corundum (Al$_{2}$O$_{3}$), As$_{Al}$ defect, charge +1, spin 1/2, about C3 symmetry, nucleus: Al with 6 O at 1.82 to 1.99 Å, 2.86 Å from the atom with the most spin, mean of 3 alike | DD-PBE0 on HSE06 geometries (remark: this charge is never the stable one) | ²⁷Al nuclear quadrupole coupling constant (NQCC) -2.56 MHz | atomic spin population (Voronoi partitioning) -0.001 electrons
aluminum nitride (AlN), C$_{N}$-H$_{i}$ complex, charge +1, spin 1/2, about Cs symmetry, nucleus: Al with 3 N at 1.84 to 1.85 Å and 1 C at 2.22 Å, 2.22 Å from the atom with the most spin | DD-PBE0 on HSE06 geometries | ²⁷Al nuclear quadrupole coupling constant (NQCC) 21.5 MHz | atomic spin population (Voronoi partitioning) 0.053 electrons